DFT results

When Cd1 Li2 O4 Pb1 [P2/m] is calculated with WC, the calculated min. direct gap is 0.537 eV.

When Ga2 Ge1 Mg1 O6 [R3̄] is calculated with hybrid DFT (HSE06), the calculated min. direct gap is 5.532 eV and the median of the energy distribution of optical transitions is 12.74 eV.

We ran DFT (r2SCAN) on Ga1 Li1 Te2 [I4/mcm] and found that its calculated min. direct gap is 0.452 eV. In the lab, Ga1 Li1 Te2 (chalcopyrite, I-42d) shows a band gap of 2.31 eV.

We ran revTPSS on RhAsS [Pmn21] and found that its calculated min. direct gap is 1.045 eV.

We ran evGW0@r2SCAN on Cs₂AgBiCl₆ double perovskite and found that its calculated min. direct gap is 4.588 eV.

We ran HLE17 on Mg5 Se3 Te3 Zn1 [P3m1] (+1.5% biaxial strain in the (11-20) plane) and found that its calculated min. direct gap is 2.364 eV.

We ran HLE16 on Al1 P1 S1 Sn1 [P3m1] and found that its calculated min. direct gap is 1.743 eV.

When Ca2 Sb2 Se1 Sr2 [I4/mmm] is calculated with MN12-SX, the calculated min. direct gap is 1.722 eV.